Computed values

MACE-MPA-0 (machine-learned potential) predicts that Ag2 Al2 S1 Se3 (space group C2) has a K0 of 52 GPa.
DFT (LDA) gives S3 Se1 Sn2 (space group R3̄m) a K0 of 43 GPa.
Measurements on Ge (Fd-3m) find a bulk modulus of 75 GPa (diamond, 300 K). DFT-PBE predicts that diamond-cubic Ge (space group Fd3̄m) has a K0 of 59 GPa.
MACE-MPA-0+D3(BJ) (machine-learned potential) gives Ga1 In3 Se2 Te2 (space group P3m1) a K0 of 28 GPa.
DFT-PBE gives Li8 S3 Se1 (space group Pm3̄m) a K0 of 39 GPa.
PET-OMat-S (machine-learned potential) gives Ni3 Pt1 Si4 Ti4 (space group P4̄3m) a K0 of 156 GPa.
DFT-PBEsol gives O6 Pb2 S1 Se1 (space group Pm) a K0 of 55 GPa.
SevenNet-0 (machine-learned potential) predicts that C2 Si1 Ta1 (space group P3m1) has a K0 of 206 GPa.